Calculated properties

- the gas-phase dissociation InH2(OiPr)⁺ → InH(OiPr)⁺ + H: ωB97M-V//ωB97X-D3(BJ) (remark: not checked against measurements) dissociation energy at 0 K 1.11 eV
- GaF3(01-12) with one added GaF3 unit, reaction Ga* + 3 F* + 3 Sn(acac)2(g) → Ga(acac)3(g) + 3 SnF(acac)(g) at the added Ga atom (originally bonded to 6 F), 2.01 nm² cell: RPBE//r2SCAN+rVV10 (remark: r2SCAN+rVV10 missed its lab check on which materials etch) overall reaction energy per removed atom -0.92 eV
- Cu on Hf's site in free-standing monolayer 1T-HfS2: r2SCAN+rVV10 (remark: an unsure charge correction; such values missed their lab check) ε(+2/+1) − Ev -0.52 eV, Ec − ε(+2/+1) 2.15 eV, ε(+2/+1) − E_vac -7.23 eV
- single gas-phase pair of neutral Kr and Au atoms, lowest electronic state found, positive if the Au end is positive: scalar-relativistic r2SCAN permanent dipole moment (PDM) at R = 0.35 Å -2.56 D, permanent dipole moment (PDM) at R = 0.4 Å -3.02 D, permanent dipole moment (PDM) at R = 0.45 Å -1.05 D, permanent dipole moment (PDM) at R = 0.5 Å 2.71 D, permanent dipole moment (PDM) at R = 0.6 Å 0.18 D, permanent dipole moment (PDM) at R = 0.7 Å -1.76 D